Computed values

Ir(CH2CHCH)(CO)3 adsorbed on Ir(111)
functional: rev-vdW-DF2
remark: some starts fell apart, so it may be short-lived
shortest iridium-iridium bond from adsorbate to surface: 2.69 Å
shortest interfacial C–Ir bond, adsorbate C to surface Ir: 1.96 Å
length of the longest Ir-C bond within the adsorbed species: 2.15 Å
maximum C-C bond length within the adsorbate: 1.47 Å
length of the longest C-O bond within the adsorbed species: 1.18 Å